Formula; Case; Method; Remark; Ground-state partial charge on C from Bader analysis [e]
bare 4H-SiC(11-20); C atom (bonded to 2 H, C and S) of intact adsorbed EtSH, coverage 0.93 per nm²; r2SCAN on r2SCAN+rVV10 geometries; at best metastable, as a reacted form is lower; -0.06
hydroxylated α-Al2O3(0001), with 15.3 bridging OH per nm²; "C atom (in a molecule with no bond to the surface; bonded to O and Co; one of 2 alike) of intact adsorbed CoCp(CO)2, coverage 0.73 per nm²"; r2SCAN on r2SCAN+rVV10 geometries; -; 0.95